At the PBE level, PbSbAsO6 (P312, no. 149) shows an ε(0) of 18.7.
At the PBEsol level, ordered Cs0.75Rb0.25O (C2, no. 5) shows an ε(0) of 7.3.
Experiment gives AgCl (Fm-3m) a static permittivity of 12.3 (at 2 MHz). According to PBEsol, NaCl-type AgCl has an ε(0) of 12.2.
At the PBE level, ordered MgTe0.5Se0.5 (P-4m2, no. 115) shows an ε(0) of 7.8.
At the PBE level, Ba3Zr2TiO9 (P-3m1, no. 164) shows an ε(0) of 158.1.
According to PBEsol, ordered Sc0.5In0.5N (P3m1, no. 156) has an ε(0) of 13.0.
According to PBE+D3(BJ), SnZnTe2 (R3m) (remark: doubtful) has an ε(0) of 17.5.
At the PBE level, Al3GaSb4 (P-43m) (remark: doubtful) shows an ε(0) of 16.2.